Calculated properties

- hexagonal KNbO2 (P-6m2, #187): an independent-particle absorption spectrum (r2SCAN, shifted to HSE06's gap) (remark: by direct transitions alone, 0.51 eV above the indirect gap) photon energy at which absorption reaches 1 per μm 2.30 eV
- trigonal PdPtSn2 (P-3m1, #164): r2SCAN meta-GGA resistivity at 300 K of a square wire 8 nm wide in r2SCAN 16.2 μΩ cm